Computed values

| formula | space group | system | functional | remark | result |
|---|---|---|---|---|---|
| monoclinic HfO2 | P21/c | Nb on Hf's site next to Sn on Hf's site, in its lowest form at each charge | DD-r2SCAN | not checked against measurements | relaxation volume (charge 0) -1.0 Å³ |
| ZB InP | - | Cd-H pair (Cd_In–H_i), ground-state configuration in each charge state | DD-r2SCAN | - | relaxation volume (charge 0) 10.9 Å³; slope of the formation energy with tensile biaxial strain in the (001) plane (charge 0) -44 meV/%; slope of the formation energy with tensile strain under uniaxial stress along [110] (charge 0, minimum over orientations) -25 meV/%; slope of the formation energy with tensile strain under uniaxial stress along [110] (charge 0, maximum over orientations) -18 meV/% |
| body-centered cubic W | - | Ga-vacancy complex (Ga_W–Vac_W), most stable configuration on the diffusion path | r2SCAN meta-GGA | the same calculation in PBEsol missed its lab check | relaxation volume -6.7 Å³ |
| theta-Al2O3 | - | interstitial Mo atom (Mo_i), most stable configuration on the diffusion path | DFT (PBEsol) | a rival form or path lies close; not checked against measurements | relaxation volume (charge +2, Fermi level at the valence band top) 14.0 Å³; relaxation volume (charge +2, Fermi level at the conduction band bottom) 28.3 Å³ |
| wurtzite AlN | P63mc | Be on Al's site next to Zn on Al's site, in its lowest form at each charge | HSE06 hybrid DFT | the spin is unsure; not checked against measurements | relaxation volume (charge 0) 2.2 Å³; slope of the formation energy with tensile biaxial strain in the (001) plane (charge 0) -57 meV/%; slope of the formation energy with tensile strain under uniaxial stress along [100] (charge 0, minimum over orientations) -21 meV/%; slope of the formation energy with tensile strain under uniaxial stress along [100] (charge 0, maximum over orientations) -18 meV/% |
| rhombohedral perovskite LaAlO3 | - | Hf-N pair (Hf_Al–N_O), ground-state configuration in each charge state | DD-r2SCAN | rough, as the host's stress is far from linear; not checked against measurements | relaxation volume (charge 0) 18.2 Å³; slope of the formation energy with tensile biaxial strain in the (001) plane (charge 0) -391 meV/%; slope of the formation energy with tensile strain under uniaxial stress along [100] (charge 0, minimum over orientations) -126 meV/%; slope of the formation energy with tensile strain under uniaxial stress along [100] (charge 0, maximum over orientations) -25 meV/% |
| BN | F-43m | interstitial vanadium (V, which isn't a vacancy), in the lowest form on its migration path | DFT (PBEsol) | a rival form or path lies close; not checked against measurements | relaxation volume (charge +2, Fermi level at the valence band top) 18.7 Å³; relaxation volume (charge +2, Fermi level at the conduction band bottom) 19.5 Å³ |
| cubic GaAs | - | Te-Zn pair (Te_As–Zn_Ga), ground-state configuration in each charge state | HSE06 hybrid DFT | - | relaxation volume (charge 0) 11.4 Å³; slope of the formation energy with tensile biaxial strain in the (001) plane (charge 0) -59 meV/%; slope of the formation energy with tensile strain under uniaxial stress along [110] (charge 0, minimum over orientations) -32 meV/%; slope of the formation energy with tensile strain under uniaxial stress along [110] (charge 0, maximum over orientations) -26 meV/% |
| beta-Ga2O3 | - | Li-Zr pair (Li_Ga–Zr_Ga), ground-state configuration in each charge state | DD-r2SCAN | not checked against measurements | relaxation volume (charge 0) 8.6 Å³ |
| 4H-SiC | - | P-vacancy pair (P_Si–Vac_Si), ground-state configuration in each charge state | HSE06 hybrid DFT | not checked against measurements | relaxation volume (charge -1, Fermi level at the valence band top) 0.5 Å³; relaxation volume (charge -1, Fermi level at the conduction band bottom) 0.1 Å³; slope of the formation energy with tensile biaxial strain in the (001) plane (charge -1, Fermi level at the valence band top) 18 meV/%; slope of the formation energy with tensile strain under uniaxial stress along [100] (charge -1, Fermi level at the valence band top, minimum over orientations) 0 meV/%; slope of the formation energy with tensile strain under uniaxial stress along [100] (charge -1, Fermi level at the valence band top, maximum over orientations) 21 meV/% |
| C-type Y2O3 | - | interstitial Ru atom (Ru_i), most stable configuration on the diffusion path | r2SCAN meta-GGA | not checked against measurements | relaxation volume (charge +2, Fermi level at the valence band top) 6.7 Å³; relaxation volume (charge +2, Fermi level at the conduction band bottom) 15.4 Å³ |
| theta-TaN | P-6m2 | Mo-vacancy pair (Mo_Ta–Vac_Ta), most stable configuration on the diffusion path | r2SCAN meta-GGA | a rival form or path lies close; not checked against measurements | relaxation volume -5.3 Å³ |
| A-La2O3 | - | Ge-Ge pair (Ge_La–Ge_La), ground-state configuration in each charge state | DD-r2SCAN | the pair may not be bound; not checked against measurements | relaxation volume (charge +2, Fermi level at the valence band top) -3.8 Å³; relaxation volume (charge +2, Fermi level at the conduction band bottom) -2.8 Å³; slope of the formation energy with tensile biaxial strain in the (001) plane (charge +2, Fermi level at the valence band top) 405 meV/%; slope of the formation energy with tensile strain under uniaxial stress along [100] (charge +2, Fermi level at the valence band top, minimum over orientations) -109 meV/%; slope of the formation energy with tensile strain under uniaxial stress along [100] (charge +2, Fermi level at the valence band top, maximum over orientations) 179 meV/% |
| Ta5N6 | P6_3/mcm | V_N–F complex, F coordinated by 4 Ta and 4 N | r2SCAN meta-GGA | the real crystal is probably full of vacancies, unlike this ideal one; rough, from a coarse k-mesh | relaxation volume 1.2 Å³ |
| zinc-blende GaP | F-43m | As on Ga's site, in its lowest form at each charge | HSE06 hybrid DFT | not checked against measurements | relaxation volume (charge 0) 8.9 Å³; slope of the formation energy with tensile biaxial strain in the (001) plane (charge 0) -56 meV/%; slope of the formation energy with tensile strain under uniaxial stress along [110] (charge 0) -27 meV/% |
| monoclinic ZrO2 | P21/c | interstitial Sb, in the lowest form on its migration path | r2SCAN meta-GGA | a rival form or path lies close; not checked against measurements | relaxation volume (charge -1, Fermi level at the valence band top) 26.1 Å³; relaxation volume (charge -1, Fermi level at the conduction band bottom) 26.0 Å³ |